Computed values

Formula	Case	Functional	Result
gaseous BCl2(O2CH)⁻	doublet, anion of: dichloro(formato)borane	ωB97X-D3(BJ)	B(center)–Cl(ligand) distance 1.869 Å; B(center)–O(ligand) distance 1.478 Å; Cl–B–Cl interatomic angle 109 °; minimum Cl-B-O angle 113 °; widest angle at boron between B–Cl and B–O bonds 115 °; O–B–O interatomic angle 91 °
exchange reaction BCl3(g) + SiH2I2(g) → BCl2I(g) + SiH2ClI(g)	-	ωB97X-D3(BJ)	B–Cl interatomic distance for the bond that reacts in the first reactant 1.74 Å; Mayer bond index for the B-Cl bond that reacts in the first reactant 1.33; Hirshfeld partial charge on the B atom of the first reactant 0.16 e; second reactant's reacting Si–I bond length 2.41 Å; Mayer bond order of the second reactant's reacting silicon–iodine bond 1.18; silicon partial charge in reactant 2 (Hirshfeld scheme) 0.24 e